Simulation summary

compound & case & functional & remark & result \\
\hline
one Cl atom on free-standing graphene with a six-atom hole (one ring) whose 6 rim atoms are replaced by N & - & HSE06-D3(BJ) on r2SCAN+rVV10 geometries & barely checked against measurements & deepest-site energy with respect to the adsorbed atom on the undefected layer 0.24 eV \\
the aqueous cleavage of the Si-O bond of Si(OSiH3)(OH)2-OSiH3 (a cluster model of SiO2) by HF2⁻ & 4 further explicit waters, etchant at 1 mol/L, associative path & LC-ωPBE-D3(BJ)/SMD//B3LYP-D4 & this method missed its lab check & Gibbs free energy change from the separated reactants to the product complex at 25 °C 23.9 kJ mol⁻¹ \\
a-In–Ga–Zn–O with cation ratio In:Ga:Zn = 2:3:1 & O atom (bonded to 3 Ga at 1.91 to 1.96 Å), defect-free, quenched sample 4 & DFT-r2SCAN & such values missed their lab check; a learned potential made the glass; the sign means little, as η is near 1 & ¹⁷O quadrupole coupling C_Q (eQV_zz/h) 4.17 MHz; EFG asymmetry parameter η 0.92 \\
amorphous InGaZnO4 of low density (4.75 g/cm³) & O atom (bonded to 2 In, 1 Ga and 1 Zn; 3.21 Å from the defect) at an O vacancy holding one H (charge +1; as H on metal; the missing O was bonded to 2 In and 1 Ga; nearest metals Ga at 1.7 Å, In at 2.2 Å, In at 2.3 Å, Ga at 3.0 Å and Zn at 3.1 Å) & HSE06 on r2SCAN geometries & such values missed their lab check; a learned potential made the glass & ¹⁷O quadrupole coupling C_Q (eQV_zz/h) 4.65 MHz \\
gaseous Zr(NMe2)2 & name: bis(dimethylamido)zirconium & binary-encounter-Bethe (BEB) theory on G0W0 levels//ωB97X-D3(BJ) & not checked against measurements; a ground state's spin is unsure; spin-contaminated & total cross section for ionization by electron impact at 8 eV 1.63 Å²; total cross section for ionization by electron impact at 10 eV 3.22 Å²; total cross section for ionization by electron impact at 12 eV 4.86 Å²; total cross section for ionization by electron impact at 15 eV 7.43 Å²; total cross section for ionization by electron impact at 20 eV 12.4 Å²; total cross section for ionization by electron impact at 30 eV 19.0 Å² \\
a-In–Ga–Zn–O with cation ratio In:Ga:Zn = 2:1:2 & O atom (bonded to 1 In and 3 Zn at 1.98 to 2.46 Å), defect-free, quenched sample 7 & DFT-r2SCAN & such values missed their lab check; a learned potential made the glass & ¹⁷O quadrupole coupling C_Q (eQV_zz/h) 4.11 MHz; EFG asymmetry parameter η 0.27 \\
cubic yttrium oxide & Co interstitial defect (Coᵢ) & DFT-HSE06 & a lower state may be missing; this method missed its lab check on levels & 0–0 transition energy for electron capture starting from charge state +2 2.86 eV; Franck–Condon shift for electron capture at charge +2 1.62 eV; peak photon energy emitted if electron capture by the +2 charge state is radiative 1.24 eV; 300 K emission peak width (FWHM) for capture of a CBM electron by the +2 charge state 0.77 eV \\
the reaction SiH2Cl2* → SiHCl2* + H* on Si-terminated TaSi2(10-12) precovered with 9.2 Cl per nm² & 1.53 nm² cell & RPBE//rev-vdW-DF2 & the layer has a lower arrangement that the search missed; the barrier may be too high, as the path starts above the reactants' lowest state; the surface itself rearranges; counts from the reactant's rearranged layer; the top may be too high, as its layer is in a higher form than the reactant's; may include a further rebuilding of the surface; the layer is metastable & ETS relative to the gas-phase reactant 3.49 eV \\
CHOH* → CH* + OH* on the Al/Cu-terminated θ-CuAl₂(101) surface & - & rev-vdW-DF2 & this method missed its lab check & reaction barrier measured from the adsorbed reactant 0.37 eV \\
zincblende zinc telluride & Zn-site vacancy paired with a Cl dopant on a Te site (V_Zn–Cl_Te), charge -1, C3v symmetry, local vibrational mode: the only one, mostly of atoms other than the defect's Cl, in a phonon gap & HSE06 at r2SCAN's lattice & its lab check passed, but had no case like this & harmonic wavenumber for a supercell of 64 lattice sites with single-k-point sampling 151 cm^-1 \\
outward B diffusion at the mixed Si/Ti-terminated (131) surface of C54-TiSi₂ & axes a < b < c, 1.4 B atoms/nm², from its most stable site 2.15 to 4.3 Å deep to that up to 2.15 Å deep & r2SCAN+rVV10 + harmonic transition-state theory on rescaled rev-vdW-DF2 geometries and vibrations & not checked against measurements; the saddle leads to a state with a displaced host atom & log10 k (k in s⁻¹) at 200 °C 7.0; log10 k (k in s⁻¹) at 300 °C 8.1; log10 k (k in s⁻¹) at 400 °C 8.9 \\
Si₂H₆ adsorbed on the Si/Ti-terminated Ti₅Si₃(0001) surface & - & rev-vdW-DF2 & this method missed its lab check; the program warned about an electronic state & chemisorption or physisorption energy (negative if bound) -2.52 eV; formation energy with SiH₄(g) and H₂(g) as reference states -2.41 eV \\